- bare W(110) surface, tetraisopropoxohafnium adsorbed on a full inhibitor layer of bis(dimethylamino)dimethylsilane (bound by SiMe2(NMe2)2 → SiC4H12N* + C2H6N*; 1.3 per nm²), less one molecule per cell,, 1.48 nm² supercell: r2SCAN+rVV10 minimum interatomic distance between Hf of the adsorbed molecule and W of the substrate surface 3.16 Å, minimum interatomic distance between O of the adsorbed molecule and W of the substrate surface 2.13 Å, Hf height of the precursor above the pristine layer's top heavy atom -0.7 Å, Bader charge of the adsorbate -0.28 e